r2SCAN predicts that Zn2Ag3 [I4/mmm] has a dNN(Ag–Zn) of 2.72 Å. r2SCAN gives Ga7Rh2Mg3 [C2/c] a dNN(Rh–Ga) of 2.45 Å and a dNN(Mg–Rh) of 2.67 Å. r2SCAN predicts that IrCoMg2P2 [Ibam] has a dNN(Co–P) of 2.28 Å, a dNN(Ir–P) of 2.44 Å and a dNN(Mg–P) of 2.60 Å. r²SCAN+rVV10 gives InCs4Cl5 [I4] a dNN(In–Cl) of 2.66 Å and a dNN(Cs–Cl) of 3.41 Å. r²SCAN+rVV10 gives C10H12O3 [P-1] a dNN(H–O) of 1.02 Å, a dNN(C–H) of 1.08 Å, a dNN(C–O) of 1.23 Å and a smallest carbon–carbon separation d_min of 1.39 Å. r2SCAN predicts that Cr4Mo5 [I4/mmm] has a smallest molybdenum–molybdenum separation d_min of 2.61 Å and a smallest chromium–chromium separation d_min of 2.62 Å. r2SCAN gives Pt5LaSi2 [Immm] a dNN(Pt–Si) of 2.35 Å and a dNN(La–Si) of 3.20 Å. r²SCAN+U+rVV10 predicts that VAuTlCl6 [P1] has a dNN(V–Cl) of 2.22 Å, a dNN(Au–Cl) of 2.29 Å and a dNN(Tl–Cl) of 3.05 Å. r2SCAN gives Mg5Ge3 [I4/mcm] a smallest germanium–germanium separation d_min of 2.48 Å and a dNN(Mg–Ge) of 2.68 Å. r²SCAN+U+rVV10 gives VSbF2 [C2/m] a dNN(V–F) of 2.07 Å and a smallest antimony–antimony separation d_min of 3.15 Å. r2SCAN predicts that Rb2KAsF6 [Fm-3m] has a dNN(As–F) of 2.05 Å, a dNN(K–F) of 2.49 Å and a dNN(Rb–F) of 3.22 Å. r2SCAN gives SnCrSe2 [P1] a dNN(Cr–Se) of 2.53 Å and a dNN(Sn–Se) of 2.66 Å. r2SCAN predicts that Li4Hg [I4/m] has a smallest lithium–lithium separation d_min of 2.81 Å and a dNN(Li–Hg) of 2.86 Å. r2SCAN gives GaBiCa2O6 [P2_1/c] a dNN(Ga–O) of 2.00 Å, a dNN(Bi–O) of 2.10 Å and a dNN(Ca–O) of 2.33 Å. r²SCAN+rVV10 gives La3ZnN [R-3c] a dNN(La–N) of 2.57 Å and a dNN(La–Zn) of 3.05 Å. r²SCAN+rVV10 gives HfY2K2Te6 [C2/m] a dNN(Hf–Te) of 2.91 Å, a dNN(Y–Te) of 3.07 Å and a dNN(K–Te) of 3.46 Å.